Calculated properties

Q: What does r2SCAN with HSE06 band edges give for Ca5Ga6O14 (calcium gallium oxide) in Cmc2_1?
A: The p-type pinning level above the valence band edge is 1.19 eV and the n-type Fermi-level limit below the conduction band edge is 0.17 eV.

Task: estimate the r2SCAN with HSE06 band edges result for BiRhSe (bismuth rhodium selenide) in P2_13.
Answer: p-type pinning level above the valence band edge -0.43 eV and n-type Fermi-level limit below the conduction band edge -0.61 eV

Q: What does r2SCAN with HSE06 band edges give for SrMg2N2 (strontium magnesium nitride) in P-3m1?
A: The p-type pinning level above the valence band edge is 0.40 eV and the n-type Fermi-level limit below the conduction band edge is 0.23 eV.

Task: estimate the r2SCAN with HSE06 band edges result for SnGeO4 in I41md.
Answer: p-type pinning level above the valence band edge 0.81 eV and n-type Fermi-level limit below the conduction band edge -1.78 eV

Q: What does r2SCAN+rVV10 with HSE06 band edges give for C16H8F4N2S2 in P2_1/c?
A: The p-type pinning level above the valence band edge is 1.20 eV and the n-type Fermi-level limit below the conduction band edge is 1.18 eV.

Q: What does r2SCAN with HSE06 band edges give for Cu3POSe3 in Cm?
A: The p-type pinning level above the valence band edge is -0.75 eV and the n-type Fermi-level limit below the conduction band edge is 1.18 eV.

Task: estimate the r2SCAN with HSE06 band edges result for La3BO3N2 in Pnma.
Answer: p-type pinning level above the valence band edge 1.39 eV

Q: What does r2SCAN with HSE06 band edges give for Cu2CdGeSe3S in Cm?
A: The p-type pinning level above the valence band edge is 0.08 eV and the n-type Fermi-level limit below the conduction band edge is 0.26 eV.